With HSE, we obtain for HgZn11Ga2Al2S16Cl4 (P-4, tetragonal) a computed minimum direct band gap of 2.88 eV and a computed electronic band gap E_g with SOC included of 2.88 eV.